DFT results

Q: What does r²SCAN molecular dynamics give for one impact of a neutral 5 eV F atom on reconstructed amorphous SiO2 with F (target at 0 K, bombarded at normal incidence, line of incidence 0.56 Å from F (1.4 Å below the surface) and 0.92 Å from Si (2.3 Å below), depth zero at the highest host atom, negative on the vacuum side) (remark: one trajectory, not a mean; a learned potential made the glass)?
A: The potential energy change ΔV at 88.6 fs along the trajectory is 1.98 eV, the potential energy change ΔV at 112.6 fs along the trajectory is 2.60 eV, the potential energy change ΔV at 154.5 fs along the trajectory is 2.02 eV and the potential energy change ΔV at 196.5 fs along the trajectory is 1.94 eV.